First-principles data

[PBEsol] α-cristobalite SiO2(101) surface with 4.9 single silanol groups per nm², band of the O-H stretch of OH bonded to Si (3 modes per cell) at the reacting site before the step O-H* + Si(nPr)(OMe)3 → O-Si(nPr)(OMe)2* + MeOH, 1.6 nm² surface cell (remark: not checked against measurements): IR intensity per cell from the dynamic dipole normal to the surface = 3.6 km/mol
[PBEsol] otherwise H-terminated Si(110), band of the antisymmetric deformation of SiH3 bonded to Si (2 modes per cell) at the reacting site after the step SiH3Cl(g) → SiH3* + Cl* (at two bonded surface atoms (bare Si and bare Si)), 1.3 nm² surface cell (remark: not checked against measurements; the product may have lower forms): IR intensity per cell from the dynamic dipole normal to the surface = 2.1 km/mol